Simulation summary

When neutral v_O in vanadia (V2O5) [C2/m, No. 12] (O-rich chemical potentials, position 4i, (x, y, z) = (0.15, 0, 0.48)) is calculated with r²SCAN+rVV10, the defect formation enthalpy ΔHf is 2.1 eV. We ran DFT-r2SCAN on neutral V_Pt in Pt8Ni [I4/mmm, No. 139] (Wyck. 8h, x/a = 0.34, y/b = 0.34, z/c = 0, Pt-rich chemical potentials) and found that its defect formation enthalpy ΔHf is 0.8 eV. We ran DFT-r2SCAN on neutral V_O in dilead trioxide (Pb2O3) [P21/c, No. 14] (4e site (0.37, 0.13, 0.76), under O-rich conditions) and found that its defect formation enthalpy ΔHf is 1.4 eV. We ran r²SCAN+U on a neutral Ba vacancy in Ba2VO4 [P21/c] (site 4e at 0.32 0.66 0.58, Ba-rich) and found that its defect formation enthalpy ΔHf is 2.5 eV. We ran DFT-r2SCAN on neutral V_Sc in Sc5Ge3 [P63/mcm, No. 193] (Wyckoff position 4d (1/3, 2/3, 0), Sc-rich conditions) and found that its defect formation enthalpy ΔHf is 2.3 eV. When neutral V_Mg in GaPt5Mg2 [Pbam, No. 55] (μ_Mg at the Mg-rich limit) is calculated with DFT-r2SCAN, the defect formation enthalpy ΔHf is 3.2 eV. We ran r²SCAN+rVV10 on neutral V_S in β-gallium monosulfide (μ_S at the S-rich limit) and found that its defect formation enthalpy ΔHf is 3.2 eV. When neutral V_P in ZnYPO [R-3m, No. 166] (μ_P at the P-rich limit) is calculated with DFT-r2SCAN, the defect formation enthalpy ΔHf is 3.2 eV. We ran DFT-r2SCAN on neutral V_N in Hf3Sc5N8 [R-3m, No. 166] (6c position, (x, y, z) = (0, 0, 0.25), nitrogen-rich environment) and found that its defect formation enthalpy ΔHf is 4.5 eV. We ran r²SCAN+rVV10 on neutral V_Cu in chalcostibite copper antimony disulphide (μ_Cu at the Cu-rich limit) and found that its defect formation enthalpy ΔHf is 0.6 eV. We ran DFT-r2SCAN on a neutral Cu vacancy in LaCu2Si2 [I4/mmm] (Cu-rich) and found that its defect formation enthalpy ΔHf is 1.3 eV. When neutral V_Ti in TiCa2O4 [Pnma, No. 62] (μ_Ti at the Ti-rich limit) is calculated with DFT-r2SCAN, the defect formation enthalpy ΔHf is 14.0 eV. When neutral V_Fe in Fe4Sr4O11 [Cmmm, No. 65] (Wyck. 4h, x/a = 0.25, y/b = 0, z/c = 0.5, Fe-rich chemical potentials) is calculated with r²SCAN+U, the defect formation enthalpy ΔHf is 6.2 eV. When neutral V_O in hetaerolite (zinc manganese oxide) (μ_O at the O-rich limit) is calculated with r²SCAN+U, the defect formation enthalpy ΔHf is 4.2 eV. We ran DFT-r2SCAN on a neutral O vacancy in tetragonal zircon BiVO4 [I41/amd] (O-rich) and found that its defect formation enthalpy ΔHf is 4.9 eV. We ran DFT-r2SCAN on neutral V_Zn in PtZnF6 [R-3, No. 148] (μ_Zn at the Zn-rich limit) and found that its defect formation enthalpy ΔHf is 7.6 eV.